DFT results

| Compound | Symmetry | Case | Functional | Remark | Result |
|---|---|---|---|---|---|
| BaSnSb2O8 | P-3m1 | - | DFT (PBEsol) | - | single-crystal elastic constant C44 10.98 GPa; VRH Poisson's ratio 0.352; polycrystalline longitudinal elastic wave velocity vl 4.210 km s⁻¹; transverse elastic wave velocity in the polycrystal 2.010 km s⁻¹; θD from elastic constants 257.8 K |
| Ca4BiTe2Br | I4/mmm | - | MACE-MPA-0 (machine-learned potential) | - | mean atomic volume 32.9 Å^3/atom |
| SnGeSi2O8 | P2/m | - | DFT-LDA | - | mh* (harmonic average over directions) 1.283 mₑ |
| wurtzite aluminium nitride | P6_3mc | +1.12% [0001]/[11-20] shear strain | r2SCAN+D3(BJ) | - | energy relative to the unstrained structure 0.501 meV/atom; shear stress τ 1.388 GPa |
| La3YIn4S12 | Pm | - | DFT (r2SCAN) | - | lowest optical phonon frequency at Γ (imaginary shown as negative) 29.85 1/cm; ε∞ (isotropic average) 7.345; static refractive index n(0) averaged over directions 2.710 |
| PbTi2SnO6 | Amm2 | under biaxial strain of +1.2% in the (001) plane | SevenNet-0 (machine-learned potential) | - | mean atomic volume 14.2 Å^3/atom |
| NbNiPt | C2/c | +4.5% equibiaxial strain in (001), other strain components zero | DFT (r2SCAN) | - | lowest optical phonon frequency at Γ (imaginary shown as negative) 75.83 1/cm |
| ZrNi5 | Cmmm | - | hybrid DFT (HSE06) | - | near-Fermi-level density of states (DOS, window half-width ≈ 0.2 eV) 0.383 states/eV per atom |
| Ta10PdPt | C2/m | - | rev-vdW-DF2 | - | near-Fermi-level density of states (DOS, window half-width ≈ 0.4 eV) 0.875 states/eV per atom |
| CoSn2 (cobalt distannide) | Fm-3m | - | DFT (r2SCAN) | - | a 6.145 Å; calculated density 8.484 g/cm3; average distance from each atom to its closest neighbor 2.661 Å; mean bond length at the Sn site for 4-fold coordination 2.661 Å |
| La2ZnGe | Fm-3m | - | SevenNet-l3i5 (machine-learned potential) | - | arithmetic mean of the Voigt and Reuss shear moduli 18.62 GPa; polycrystalline Young's modulus (Hill) 50.45 GPa; single-crystal elastic constant C11 71.96 GPa; single-crystal elastic constant C12 50.78 GPa; single-crystal elastic constant C44 27.17 GPa; VRH Poisson's ratio 0.355 |
| ordered In0.75Ga0.25Te0.5Se0.5 | R3m | +1.5% [1-100]/[11-20] shear strain | optB86b-vdW | doubtful: the gap is so narrow that the bands may be crossed or inverted | calculated E_gap 0.14 eV |
| ordered Zr0.5Ti2.5O | Imm2 | - | r2SCAN+D3(BJ)-ATM | doubtful: the cells may differ in a second way, such as a distortion that only some of them made, so their differences needn't come from the stated change | near-Fermi-level density of states (DOS, window half-width ≈ 0.4 eV) 0.547 states/eV per atom |
| Ca6S5Se | C2/m | -1% uniaxial deformation along [100] | LDA (VWN) | - | calculated minimum direct band gap 2.708 eV |
| ordered MgSn0.5Ge0.5N2 | Pmn2_1 | - | DFT (PBEsol) | - | calculated minimum direct band gap 1.438 eV |
| YNi3Al4 | Im-3m | - | BEEF-vdW | - | mean atomic volume 15.4 Å^3/atom |
| RbPBr6 | C2/m | under biaxial strain of +3% in the (001) plane | DFT (PBEsol) | without LO-TO splitting | maximum zone-center phonon frequency (no LO-TO splitting) 345 1/cm |
| ordered In0.2Ga0.8N | Imm2 | - | DFT (PBEsol) | - | mean atomic volume 12.1 Å^3/atom |
| MgSF | C2/m | - | SevenNet-0 (machine-learned potential) | - | formation energy from the elements -2.06 eV atom⁻¹ |
| K6B2SbAsP2 | P1 | - | DFT (r2SCAN) | - | static dielectric constant 9.2 |
| Sr2CaSnTe4 | P2/m | - | DFT (r2SCAN) | - | mean bond length at the Te site for 6-fold coordination 3.281 Å |
| KBrF2 | P63/mmc | - | DFT (PBEsol) | - | formation energy from the elements -1.84 eV atom⁻¹ |
| TlCdAsCl6 | P312 | - | hybrid DFT (HSE06) | - | calculated minimum direct band gap 3.972 eV |
| In2B2PSbAs2 | Pm | - | DFT (PBEsol) | - | compression modulus 75 GPa |